DFT results

Within DFT-PBEsol, ThPbI6 (P-31c) is found to have an enthalpy of formation of -1.18 eV atom⁻¹. Within DFT-HSE06, BaMnRhP2 (I-4m2) (remark: doubtful: it includes the strain energy of another functional's geometry) is found to have an enthalpy of formation of -0.64 eV atom⁻¹.